DFT results

crystal	space group	case	theory	remark	result
In3Ga2As5	C2	-	r2SCAN+D3(BJ)	-	hole effective mass (harmonic mean over directions) 0.088 m_e
C1 N3 Nb2 Ta6	P2/m, no. 10	neutral missing Ta atom (site 1 of 3), 24-atom cell, from the pure elements	PET-OMAD-S (machine-learned potential)	-	E_f 4.17 eV
C3 N1 Ti3 Zr1	R3m, no. 160	neutral missing Zr atom, 32-atom cell	r2SCAN meta-GGA	-	density of electronic states g(E) within roughly 0.4 eV on either side of the Fermi level 0.192 states/eV per atom
Ag5Cu intermetallic	Amm2, no. 38	-	DFT (PBEsol)	-	θ_D from elastic constants 235.2 K
Ru2PtGa3 intermetallic	Cmmm, no. 65	(010) facet, 12.7 Å film	r2SCAN meta-GGA	-	computed E_g 0.00 eV
platinum nickel silicide PtNiSi2	P21/m, no. 11	-	OFR2	-	density of electronic states g(E) within roughly 0.4 eV on either side of the Fermi level 0.311 states/eV per atom
Nb2Pd9In intermetallic	P4/mmm, no. 123	substitutional Cd on the Pd site (site 4 of 4), 1 in 18	DFT (PBEsol)	-	density of electronic states g(E) within roughly 0.4 eV on either side of the Fermi level 0.793 states/eV per atom
Al4 Cd1 P4 Se1	R3m, no. 160	neutral missing P atom (site 2 of 4), 40-atom cell	rev-vdW-DF2	doubtful: the moment doesn't fit the electron count, so bands are partly filled on this k-mesh	net spin magnetic moment per cell 0.556 μ_B; maximum local spin moment 0.030 μ_B
Y4Zr4Bi3Sb	Amm2	-	r2SCAN meta-GGA	-	V/N 26.3 Å³/atom
Mg3PtAu2 intermetallic	P4/mmm, no. 123	-	TASK	-	computed E_g 0.00 eV
Se2 Si1	P21/c, no. 14	substitutional Ru on the Si site (site 2 of 2), 1 in 8	r2SCAN+rVV10	-	a-axis lattice constant 6.302 Å; cell length b 16.91 Å; c lattice constant 6.247 Å; average distance from the dopant site to its 4 nearest neighbors 2.377 Å; volume change per atom 0.029 %
silver vanadium fluoride AgVF6	R-3, no. 148	neutral missing vanadium atom, 32-atom cell, from the pure elements	WC	doubtful: it includes the strain energy of another functional's geometry	E_f 14.21 eV
Ag3Ga2Al6 intermetallic	R-3m, no. 166	neutral Ga interstitial, 44-atom cell, from the pure elements	MACE-MPA-0 (machine-learned potential)	-	E_f 1.62 eV
Ge11Si	C2	Ga substituting for Ge (site 1 of 6), 1 in 44	r2SCAN meta-GGA	doubtful	substitution energy -0.08 eV
Mg2YPd intermetallic	Cmcm, no. 63	substitutional Au on the Pd site, 1 in 6	r2SCAN meta-GGA	-	density of electronic states g(E) within roughly 0.4 eV on either side of the Fermi level 0.529 states/eV per atom
MgCN2	R-3m	Te substituting for Mg, 1 in 8	HSE06 hybrid DFT	-	computed largest E_g near the Fermi energy 2.440 eV; computed energy gap between occupied and unoccupied states 2.440 eV